According to LAK ΔSCF on r2SCAN geometries, an In atom (neighbours O at 2.05, 2.07, 2.21 and 2.25 Å; H at 1.84 Å; nearest metal In at 3.08 Å; 1.84 Å from the defect) at an O vacancy holding one H (charge +1; as H on metal; the missing O was bonded to 2 In and 1 Zn; nearest metals In at 2.0 Å, In at 2.2 Å, Zn at 2.6 Å, Ga at 3.4 Å and Ga at 3.6 Å) in amorphous form of InGaZnO4 (remark: not checked against measurements; a learned potential made the glass; includes a lasting rearrangement of the glass; without the cell's charged background, about 0.2 eV higher per unit of positive charge) has an EB(In 3d) − ⟨EB(In 3d, defect-free film)⟩ of 0.49 eV.